| compound | space group | method | remark | result |
|---|---|---|---|---|
| triclinic NiRe2O8·4H2O | P-1 | r2SCAN+U+rVV10 | - | field gradient Vzz (Ni) 3.91 ×10²¹ V/m²; field gradient's asymmetry (Ni) 0.61; quadrupole coupling size (Ni) 15.3 MHz; highest NQR line (Ni) 8.11 MHz; field gradient Vzz (Re) -3.73 ×10²¹ V/m²; field gradient's asymmetry (Re) 0.59 |
| orthorhombic Ag4Ca3Ge4 | Immm | r2SCAN | - | shear modulus 38.0 GPa; Young's modulus 96.1 GPa; Poisson ratio 0.26; density 6.07 g/cm³; hydrostatic bulk modulus 68.1 GPa; universal anisotropy index 0.06 |
| Y2Fe2CP2 | C2/m | r2SCAN with spin–orbit coupling | - | magnetic anisotropy constant 0.70 MJ/m³; magnetic anisotropy energy 0.24 meV per magnetic atom |
| C9H4ClErN2O8 | P-1 | HSE06 | 4f levels left out | calculated least direct gap 3.89 eV |
| cubic AlAc4Te3 | Pm-3m | r2SCAN+rVV10 | - | absorption of a small sphere in water (400 to 700 nm) 24 μm²/μm³; absorption of a small sphere in water (700 to 1350 nm) 12 μm²/μm³ |
| monoclinic Ge2SbO6 | C2/c | r2SCAN | - | volume 14.0 Å³/atom |
| monoclinic MoLaB3 | P21/m | r2SCAN | - | reflectance (450 nm) 50 %; reflectance (550 nm) 50 %; reflectance (633 nm) 53 %; reflectance (650 nm) 54 % |
| tetragonal Ag4Mg8La | I4/mmm | r2SCAN | - | mean Bader basin volume (La) 27.8 Å³; mean Bader basin volume (Mg) 10.8 Å³; mean Bader basin volume (Ag) 39.5 Å³ |